First-principles data

According to HSE06 on r²SCAN geometries, an O atom (bonded to 4 Zn; 2.95 Å from the defect) at an O vacancy holding one H (charge +1; as H on metal; the missing O was bonded to 4 Zn; nearest metals Zn at 1.9 Å, Zn at 2.0 Å, Zn at 2.1 Å, Zn at 2.1 Å and Zn at 3.5 Å) in amorphous In-Zn-O with In:Zn = 1:5 (remark: such values missed their lab check; a learned potential made the glass) has a C_Q (e²qQ/h) of ¹⁷O of 2.32 MHz. At the r2SCAN level, vacancy-assisted cadmium migration in ZrSi2 [Cmcm, #63] (substitutional on the Si site, bound to V_Si, lattice parameters c < a < b) shows a Bader charge on Cd in the most stable configuration of -0.20 e, a local magnetic moment on Cd in the most stable configuration of 0 μ_B, a ΔV_rel (ground state) of 1.9 Å^3, a shortest Cd-Si distance in the lowest-energy state of 2.67 Å and a shortest Cd-Zr distance in the lowest-energy state of 2.92 Å. According to PBEsol on HSE06 geometries, the magnesium-nitrogen pair (Mg_Ga–N_O) in β-Ga2O3 (charge +3, spin 1/2, on the O site with 3 Ga at a mean 1.91 Å and the Ga site with 6 O at a mean 2.00 Å, about C1 symmetry, nucleus: O with 1 N at 1.34 Å, 1 Ga at 1.98 Å and 1 Mg at 2.17 Å, 1.34 Å from the atom with the most spin) has an isotropic ¹⁷O hyperfine constant A_iso of -15.1 MHz, an anisotropic ¹⁷O hyperfine coupling constant b (A∥ = a + 2b) of -26.7 MHz, a ¹⁷O NQCC of -11.6 MHz and a spin density integrated over the atom's Voronoi cell of 0.153 electrons. At the harmonic transition-state theory on RPBE//rev-vdW-DF2 level, the reaction Ru(C6H6)(chd)* → Ru(cyclo[CH2CHCHCHCHCH])(C6H6)* + H* on Ru(0001) precovered with 7.5 CO per nm² (1.59 nm² cell, chd: 1,3-cyclohexadiene) (remark: may be too fast, as any rise to the separated fragments isn't counted; the reactant is unbound in this method, so this means little) shows a log10 of the forward rate coefficient in s⁻¹ at 200 °C of 13.0, a log10 of the forward rate coefficient in s⁻¹ at 300 °C of 13.1 and a log10 of the forward rate coefficient in s⁻¹ at 400 °C of 13.1. At the r²SCAN+rVV10 level, a loss peak (mostly the O-H stretch of hydrogen-bonded OH bonded to Si) in the infrared difference spectrum (after less before, reacting groups only, field normal to the surface, 20 cm-1 line width) of the step O-H* + MoO2Cl2 → O-MoO2Cl* + HCl on 4H-SiC(0001) with 1 ML of OH atop the surface Si atoms (lateral cell size 1.0 nm²) (remark: not checked against measurements; an idealized termination; the product may have lower forms) shows an IR band strength lost per cell, taken as that of one line with the same peak amplitude of 93 km/mol. According to r²SCAN+rVV10, an isolated Al adatom at the B-type step (triangular microfacet) on Ir(111) (remark: the program warned about an electronic state) has a first-neighbor distance to Ir at the foot of the step of 2.46 Å, a Bader charge at the step's foot of 1.63 e and a Hirshfeld spin moment, absolute value, at the step's foot of 0.00 μ_B. At the r²SCAN+rVV10 level, the ligand transfer F* + In(CH3)3 → CH3* + InF(CH3)2, which hands CH3 to a top Hf atom (originally bonded to 6 F) on (100) surface of HfF4 (lateral cell area of 1.52 nm²) shows a ΔE_ZPE for the barrier measured from the adsorbed state of -0.01 eV, a zero-point correction to the apparent activation barrier, measured from the separated reactants of 0.09 eV, a zero-point energy contribution to the adsorption energy prior to reaction of 0.1 eV and a difference in zero-point vibrational energy between the separated products and the separated reactants of -0.02 eV. According to ωB97M-V/SMD//B3LYP-D4, the aqueous cleavage of the Zr-N bond of Zr(OH)3-NHZr(OH)3 (a cluster model of the oxidised surface of a nitride of Zr) by OH⁻ (3 further explicit waters, etchant at 1 mol/L, hydrolysis) (remark: this method missed its lab check; the metal has fewer neighbors than in many solids, so may react far more easily than its film; the metal may hold too few waters; ωB97M-V's barriers on metals are below measured ones; forms with a further bridge, which can be much lower, were left out) has a gas-phase electronic contribution to the activation free energy at 25 °C of 60.5 kJ mol⁻¹, an implicit solvation term in ΔG‡ (25 °C) of -11.5 kJ mol⁻¹, a zero-point correction to the Gibbs free energy barrier at 25 °C of 4.0 kJ mol⁻¹, a thermal enthalpy contribution to ΔG‡ at 25 °C of -4.5 kJ mol⁻¹ and an entropic barrier −TΔS‡ at 25 °C of 9.3 kJ mol⁻¹. According to PBE0-D3(BJ)//ωB97X-D3(BJ), the gas-phase dissociative ionization e⁻ + ZrCp(NMe2)2 → ZrCp(NMe2) + NMe2⁺ (rearranged) + 2 e⁻ (remark: not checked against measurements) has a thermochemical onset at 0 K of 9.57 eV. According to r2SCAN, the lithium-scandium pair (Li_Ga–Sc_Ga) in hexagonal GaN (charge -2, Cs symmetry, local vibrational mode: the highest of 9, mostly of atoms other than the defect's Li) (remark: may lie within the host's longitudinal optical band) has an ω_harm of 761 cm⁻¹. According to r²SCAN-D4//ωB97X-D3(BJ), the gas-phase ligand exchange TiF4 + Ga(CH3)3 → Ti(CH3)F3 + Ga(CH3)2F (remark: not checked against measurements) has a Δ_rH(298 K) of 61.8 kJ mol⁻¹. According to CCSD(T)//ωB97X-D3(BJ), the gas-phase ion-pair formation e⁻ + NiCp(OH) → NiCp⁺ + OH⁻ + e⁻ (remark: not checked against measurements) has a thermochemical onset at 0 K of 9.25 eV. According to r²SCAN+rVV10, a rearranged form of fluorinated α-Al2O3(1-102), with terminal F and bridging F, after replacing 4.9 O per nm² by 2 F each (1.22 nm² cell) (remark: a rebuilt layer, which a real surface needn't reach) has a number of cleaved back bonds in the supercell of 12. According to r²SCAN+rVV10, AlMe2(OiPr) adsorbed on bare monoclinic HfO2(001) (coverage 0.95 per nm², intact) (remark: not checked against measurements; counts from the monomer, though the vapour can be largely dimers; the surface is metastable, as it has a lower form; at best metastable, as a reacted form is lower in r2SCAN+rVV10; a bond of the surface opens) has a binding energy to the surface (negative if bound) of -4.21 eV. At the G0W0@ωB97X-D3(BJ)//ωB97X-D3(BJ) level, gaseous SeH(NEt2) (name: (diethylamido)hydridoselenium) shows an ionisation energy of occupied level 1, counted from the highest, degenerate levels grouped of 8.9 eV, an ionisation energy of occupied level 2, counted from the highest, degenerate levels grouped of 9.1 eV, an ionisation energy of occupied level 3, counted from the highest, degenerate levels grouped of 11.5 eV, an ionisation energy of occupied level 4, counted from the highest, degenerate levels grouped of 12.4 eV, an ionisation energy of occupied level 5, counted from the highest, degenerate levels grouped of 12.5 eV and an ionisation energy of occupied level 6, counted from the highest, degenerate levels grouped of 13.2 eV. At the LAK on r²SCAN geometries level, a Zn atom (with a share of the trapped electrons; neighbours O at 1.93, 1.98 and 2.05 Å; nearest metal In at 2.56 Å; 2.19 Å from the defect) at an O vacancy holding one H (charge -1; as H on metal; the missing O was bonded to 2 In, 1 Ga and 1 Zn; nearest metals Ga at 2.1 Å, In at 2.2 Å, Zn at 2.2 Å, In at 2.4 Å and Zn at 3.2 Å) in amorphous InGaZnO_x (In/Ga/Zn molar ratio 1/3/2) (remark: such values missed their lab check; a learned potential made the glass; it may ionize in a larger cell; metals trap two of the electrons, and in HSE06 such forms are almost never as stable as charge +1) shows a ⁶⁷Zn C_Q of 16.1 MHz and a η_Q of 0.50. At the HSE06 on r²SCAN geometries level, the 28 Zn atoms in amorphous In-Ga-Zn oxide (In:Ga:Zn = 2:1:2) (defect-free, quenched sample 7) (remark: such values missed their lab check; a learned potential made the glass) shows a mean abs(C_Q) of Zn-67 over all sites of 19.2 MHz, a mean absolute value of C_Q (e²qQ/h) for ⁶⁷Zn in the 23 ZnO4 polyhedra of 20.2 MHz and a mean absolute value of C_Q (e²qQ/h) for ⁶⁷Zn in the 5 ZnO5 polyhedra of 14.6 MHz. At the r²SCAN+rVV10 level, the reaction SiH2Cl2 → SiH2Cl* + Cl* (dissociative adsorption) on clean (110) surface of Cu (1.08 nm² slab cell) (remark: this method missed its lab check on barriers; a lower path may exist; other bonds change too) shows an E_a,rev of 1.11 eV. At the r2SCAN level, interstitial F at the Σ3 (112)[1-10] symmetric tilt grain boundary in fluorite CoSi2 (0.96 solute atoms per nm²) (remark: not checked against measurements) shows a segregation energy from the same sort of site in bulk CoSi2 (negative if bound) at the most stable site of -1.34 eV. At the r2SCAN level, an In atom (bonded to 5 O; 3.89 Å from the defect) at an O vacancy holding one H (charge -1; as H on metal; the missing O was bonded to 1 Ga and 2 Zn; nearest metals Ga at 1.6 Å, Zn at 1.7 Å, Zn at 2.3 Å, Zn at 3.1 Å and Zn at 3.2 Å) in amorphous In-Ga-Zn oxide (In:Ga:Zn = 1:1:4) (remark: not checked against measurements; a learned potential made the glass; metals trap two of the electrons, and in HSE06 such forms are almost never as stable as charge +1; without the cell's charged background, about 0.2 eV higher per unit of positive charge; with the core hole its sign may differ) shows an initial-state In 1s core-level binding energy shift relative to the In average in the defect-free film of -0.16 eV and an initial-state In 1s core-level binding energy shift relative to the same atom in the defect-free structure of 0.05 eV. At the binary-encounter-Bethe (BEB) theory on G0W0 levels//ωB97X-D3(BJ) level, gaseous TeCl(OtBu) (name: (tert-butoxo)chlorotellurium) (remark: this method missed its lab check) shows a σ_max (total electron-impact ionization) of 21.9 Å². At the r2SCAN level, an O vacancy near the interface of SiO2 on the polar faces of 4H-SiC (2.6 Å into the amorphous SiO2 from interface 2, the C face, (000-1), of 4H-SiC against SiO2, total charge 0, reaction: Si-Si + H2O → Si-OH + H-Si) (remark: one path at one site in one model; the top is that of the reactants' approach, before the bond breaks; the bond breaks after this top; not checked against measurements) shows an E_a,rev of 2.86 eV. At the LAK on r²SCAN geometries level, an O atom (bonded to 1 In and 2 Ga; 2.56 Å from the defect) at interstitial H (charge -1; as a hydroxyl; nearest metals Zn at 2.5 Å, Zn at 2.6 Å, In at 2.8 Å, Ga at 3.0 Å and In at 3.2 Å) in amorphous InGaZnO_x (In/Ga/Zn molar ratio 2/1/3) (remark: such values missed their lab check; a learned potential made the glass; it may ionize in a larger cell; metals trap two of the electrons, and in HSE06 such forms are almost never as stable as charge +1; includes a lasting rearrangement of the glass) shows a C_Q (e²qQ/h) of ¹⁷O of 4.67 MHz. According to ωB97M-V/SMD//B3LYP-D4, the aqueous cleavage of the Sn-O bond of Sn(OH)3-OGa(OH)2(H2O) (a cluster model of an oxide of In, Ga, Zn or Sn, such as IGZO or ITO) by oxalic acid (3 additional explicit H₂O, etchant at 1 mol L⁻¹, path starting with binding of the new group at the metal center) (remark: this method missed its lab check; includes the metal's uptake of water; the metal may hold too few waters; forms with a further bridge, which can be much lower, were left out) has a reactant-complex free energy at 25 °C, referenced to the free reactants of -80.9 kJ mol⁻¹, a G_rel of the 1st TS (forming Sn–O bond, 25 °C, zero at separated reactants) of -61.6 kJ mol⁻¹, a ΔG‡(TS2) with respect to the separated reactants for Sn–O bond formation at 25 °C of -72.6 kJ mol⁻¹, a G(INT2) − G(separated reactants) at 25 °C (bond intact, new non-aqua ligand on the metal) of -135.9 kJ mol⁻¹ and a G(product complex) − G(separated reactants) at 25 °C of -107.5 kJ mol⁻¹.